Simulation summary

reconstructed amorphous SiO₂ with F, one impact of a neutral 25 eV Kr atom, 0 K slab, normal-incidence trajectory whose line lies 0.56 Å from F 1.4 Å under the top and 0.92 Å from Si 2.3 Å under the top, taken at the projectile's force maximum
functional: r2SCAN+rVV10 on r2SCAN geometries
remark: not checked against measurements; one trajectory, not a mean; a learned potential made the glass
system potential energy measured from that of the unperturbed target and the free projectile: 5.67 eV